The etch step (*O)3Si(OSi(CH3)3) + HF(g) + HF(g) → (*O)2SiF(OSi(CH3)3) + *OH + HF(g) (HF breaking the Si-O back bond, with a second HF as the proton's relay) on a-SiO₂ with 2.1 OSiMe3/nm² and 2.1 OH/nm² (initial d(Si-O) = 1.60, 1.60, 1.66, 1.66 Å at the reacting Si, 1.66 Å bond broken, cell area 1.45 nm²) was studied in r2SCAN+rVV10 (remark: one patch of a glass that a learned potential made; one site of one small amorphous model; the reference surface relaxed to a lower form), where its calculated band gap of the thin slab before the reaction step, including surface states equals 5.69 eV and its calculated transition-state bandgap of the thin slab with surface states equals 5.58 eV.